- amorphous In-Ga-Zn-O (In:Ga:Zn = 4:1:1), In atom (bonded to 5 O; to 6 O without the defect; 2.49 Å from the defect) at interstitial H (charge -1; as a hydroxyl; nearest metals In at 2.4 Å, Zn at 2.5 Å, In at 2.5 Å, In at 2.8 Å and In at 2.9 Å): LAK on r2SCAN geometries (remark: such values missed their lab check, which had only other elements; a learned potential made the glass; metals trap two of the electrons, and in HSE06 such forms are almost never as stable as charge +1; includes a lasting rearrangement of the glass; the sign means little, as η is near 1) indium-115 quadrupolar coupling C_Q -184 MHz
- gas-phase ligand substitution of the iridium acetylacetonate complex Ir(acac)(CO)2 with SiH2I2 yielding IrI(CO)2 and SiH2IOC(CH3)(CHC(CH3)(O)), acac: acetylacetonate: transition-state theory with Eckart tunneling on PBE0-D3(BJ)//ωB97X-D3(BJ) (remark: not checked against measurements) log₁₀[k∞(100 °C)/(cm³ molec⁻¹ s⁻¹)] -25.4, log₁₀[k∞(200 °C)/(cm³ molec⁻¹ s⁻¹)] -23.4, log₁₀[k∞(300 °C)/(cm³ molec⁻¹ s⁻¹)] -22.0, log₁₀[k∞(400 °C)/(cm³ molec⁻¹ s⁻¹)] -21.1
- amorphous Si3N4 with 4.3 NH2 and 4.3 NH per nm², reaction SiMe2Cl2 → SiC2H6Cl* + Cl* (SiMe2Cl2 = dichlorodimethylsilane), 1.16 nm² cell, gas at 10 Pa: transition-state theory on rev-vdW-DF2//r2SCAN+rVV10 (remark: this method missed its lab check on sticking probabilities; its edge-sharing tetrahedra may be unusually reactive; one patch of a glass that a learned potential made; the slab has a lower form; with estimated vibrations) base-10 logarithm of the unimolecular rate constant from the adsorbed state in s⁻¹ at 250 °C 5.1
- gas-phase reaction e + MoCl2(CO) → MoCl(CO) + Cl⁺ + 2e: PBE0-D3(BJ)//ωB97X-D3(BJ) (remark: not checked against measurements; a ground state's spin is unsure) 0 K thermochemical limit for the reaction 16.51 eV
- elementary step NH3* + I* → NH2* + HI* on Al/Sc-terminated Al3Sc(111): rev-vdW-DF2 (remark: not checked against measurements) energy of reaction with all species adsorbed separately 1.40 eV
- TiN(100) (clean surface), tricarbonyl(2,3-dimethylbutadiene)ruthenium adsorbed on a full inhibitor layer of trimethoxy(propyl)silane (bound by Si(nPr)(OMe)3 → SiC5H13O2* + CH3O*; 1.7 per nm²), less one molecule per cell,, 10 Pa gas pressure, 1.78 nm² cell: transition-state theory on rev-vdW-DF2//r2SCAN+rVV10 (remark: not checked against measurements; with estimated vibrations) log10 of the equilibrium site occupancy (fraction of sites) by the intact molecule at 250 °C, neglecting reactions -4.9
- the reaction Ru(tmm)(CO)3* → Ru(CH2C(CH)CH2)(CO)3* + H* on Ru(0001) precovered with 7.5 H per nm², 1.59 nm² cell, tmm: trimethylenemethane: harmonic transition-state theory on r2SCAN+rVV10//rev-vdW-DF2 (remark: the same calculation in rev-vdW-DF2 missed its lab check on clean surfaces' barriers; may be too fast, as any rise to the separated fragments isn't counted) log10(reaction probability per collision from the gas) at 300 °C, site blocking by the layer ignored 0.0
- the aqueous cleavage of the Ge-H bond of GeH(GeH3)2-H (a cluster model of germanium) by HF, 3 further explicit waters, etchant at 1 mol/L, direct path with no adduct: PBE0-D3(BJ)/SMD//B3LYP-D4 (remark: this method missed its lab check; the change with temperature is unreliable; ωB97M-V's barriers for Ge and SiGe are far above those from measured etch rates) log10 of the per-bond transition state theory rate in s⁻¹ at 80 °C in 1 M etchant -9.4
- 4H-SiC, vacant silicon site, 4H polytype, charge -2, spin 1, on the quasi-cubic site of Si, about Cs symmetry, nucleus: C with 4 Si at 1.88 to 1.89 Å, 3.13 Å from the atom with the most spin: HSE06 (remark: not fully relaxed) A_iso(¹³C) -9.78 MHz, axial component b of the carbon-13 hyperfine tensor (A∥ = a + 2b) -1.00 MHz, N↑ − N↓ in the atom's Voronoi cell 0.038 electrons, l = 0 projected spin population in the atom's PAW sphere -0.002 electrons, PAW-sphere p spin population of the atom 0.026 electrons
- the reaction CH3C(CH)NCHCHNC(CH)CH3* → CH3C(CH)NCHCHN* + CH3CCH* on Al/Ni-terminated NiAl(110): optB88-vdW//rev-vdW-DF2 (remark: not checked against measurements) energy of reaction with all species adsorbed separately -0.18 eV
- initially clean Cu(110) after adsorption of 1.4 I atoms per nm², reaction I(g) → I(surface), 0.72 nm² supercell: RPBE//r2SCAN+rVV10 (remark: r2SCAN+rVV10 missed its lab check) mean energy change of the reaction on going from zero to this coverage -2.37 eV
- bond scission in adsorbed SiCl2F2 yielding SiClF2* + Cl* on the Si/Ti-terminated (131) plane of the C54 polymorph of TiSi2 (Miller indices for a < b < c): optB88-vdW//rev-vdW-DF2 (remark: not checked against measurements) energy of reaction with all species adsorbed separately -2.21 eV
- gaseous AlMe(OAc), name: (acetato)(methyl)aluminium: CCSD(T)//ωB97X-D3(BJ) (remark: not checked against measurements) ionisation energy (vertical) 7.07 eV, adiabatic ionization energy (AIE) 6.00 eV, EA_v 0.52 eV, adiabatic EA 0.94 eV, E(neutral) − E(anion) at the anion's equilibrium geometry 1.41 eV
- ScAl7N8 (Cm), interstitial cobalt atom, chemically ordered alloy: DD-RSH-CAM (remark: a lower state may be missing; this method missed its lab check) lowest stable defect charge state -1 e
- (001)-oriented SrRuO3/P4mm-PbTiO3/SrRuO3 heterostructure with RuO2-terminated electrodes under short-circuit boundary conditions, 13 cation-containing layers, PbO facing the electrodes, cubic SrRuO3 perovskite strained into registry with the film, atomically abrupt, monodomain: r2SCAN+rVV10 (remark: the same calculation in HSE06 missed its lab check; a band edge is near the Fermi level in r2SCAN+rVV10, so carriers may spill into the film) electron barrier height for polarization directed away from the interface 1.23 eV, electron SBH at the interface on the head side of the polarization vector 0.17 eV, p-type Schottky barrier with polarisation pointing away from the interface 0.72 eV, hole injection barrier at the electrode to which the polarization points 1.79 eV
- cuprite Cu2O, interstitial iron atom: r²SCAN iron Bader net charge at a total defect charge of +2 1.00 e, iron Bader net charge at a total defect charge of +1 0.89 e